DFT results

According to r2SCAN+rVV10, the reaction Si-O + H2O → Si-OH + H-O of one molecule with one Si-O bond in porous methylated silica glass (SiCOH) containing two CH3 groups per three Si (modeled by Si27C18O45H54) (reactant complex at a single typical site: bond length 1.62 Å, Si under attack with 3 O and 1 C neighbors, departing O with 2 Si neighbors and a bond angle of 141°) (remark: the glass is a bond-switching model) has a Si···O separation of the attacked centre and the leaving atom of 1.64 Å, an interatomic distance from the attacked Si center to the O of the reacting molecule of 3.80 Å, an interatomic distance between the reacting molecule's O and the migrating H of 0.97 Å and a r(leaving O···transferred H) of 2.09 Å.
According to r2SCAN+rVV10, the reaction Si-O + H2O → Si-OH + H-O of one molecule with one Si-O bond in PSG with a cation fraction P/(P + Si) of 1/9 (model Si32P4O74) (one 1.6 Å bond taken as typical, in a 161° Si–O–Si linkage with 4 O on the attacked Si and 2 Si on the leaving-group O, once the product has formed) (remark: the glass is a bond-switching model) has a Si···O separation of the attacked centre and the leaving atom of 2.46 Å, an interatomic distance from the attacked Si center to the O of the reacting molecule of 1.67 Å, an interatomic distance between the reacting molecule's O and the migrating H of 3.22 Å and a r(leaving O···transferred H) of 0.98 Å.